{"formula": "rhombohedral BaPdCu2", "sg": "R3m, No. 160", "xc": "r2SCAN meta-GGA", "remark": "metallic, and in good metals electrons carry most of the heat", "bulk modulus divided by modulus of rigidity": 2.58, "longitudinal sound velocity [km s⁻¹]": 3.52, "transverse speed of sound [km s⁻¹]": 1.78, "mean sound velocity vm [km s⁻¹]": 2.00, "θD [K]": 211, "minimum lattice thermal conductivity [W/m-K]": 0.50}
{"formula": "triclinic Na2MoF8", "sg": "P1, No. 1", "xc": "r2SCAN meta-GGA", "heat of formation [eV/atom]": -2.82}
{"formula": "orthorhombic Hf3TaN2", "sg": "Cmcm, No. 63", "xc": "r2SCAN meta-GGA", "optical reflectivity R at 450 nm [%]": 46, "optical reflectivity R at 550 nm [%]": 41, "optical reflectivity R at 633 nm [%]": 44, "optical reflectivity R at 650 nm [%]": 44}
{"formula": "CaRu4Sn6", "sg": "I-42m", "xc": "r2SCAN meta-GGA", "reflectance trough wavelength [nm]": 670, "reflectance at the local minimum of the reflection spectrum [%]": 39}
{"formula": "triclinic potassium trithiostannate", "sg": "P-1, No. 2", "xc": "r²SCAN+rVV10", "single-crystal elastic constant C45 [GPa]": -0.9, "single-crystal elastic constant C46 [GPa]": -1.3, "single-crystal elastic constant C56 [GPa]": -0.4}
{"formula": "tetragonal NbFeCo2", "sg": "P4/mmm, No. 123", "xc": "r2SCAN meta-GGA", "logarithmic volume derivative of the magnetic moment": 0.51, "B [GPa]": 187}
{"formula": "Eu4Mg4Fe3H22", "sg": "P-43m", "xc": "r2SCAN meta-GGA", "mean atomic volume [Å3/atom]": 9.4}
{"formula": "BiCoPtO6", "sg": "P-31c", "xc": "r²SCAN+U", "bulk resistivity times mean free path along the axis where the product is largest [×10⁻¹⁶ Ω m²]": 64.0}